In experiments on ZnTe (cubic, F-43m), the band gap is 2.2 eV (298 K). ZnTe [R3m] (light: 520, lifetime: 1, gap: HSE06, bands: semilocal) was studied in HSE06, with r²SCAN's spin-orbit correction, where its theoretical band-gap energy (E_g) in the PV cell equals 2.18 eV.
cubic K3BiTe3 [P213, No. 198] (light: 520, lifetime: 1, gap: HSE06, bands: semilocal) was studied in HSE06, with r²SCAN's spin-orbit correction, where its theoretical band-gap energy (E_g) in the PV cell equals 1.72 eV.
Al2Te5 [C2/m] was studied in HSE06, with r²SCAN's spin-orbit correction, where its theoretical band-gap energy (E_g) in the PV cell equals 1.40 eV.
Within HSE06, with r²SCAN's spin-orbit correction, monoclinic TlPbOI [C2/m, No. 12] (light: 405, lifetime: 1, gap: HSE06, bands: semilocal) is found to have a theoretical band-gap energy (E_g) in the PV cell of 2.50 eV.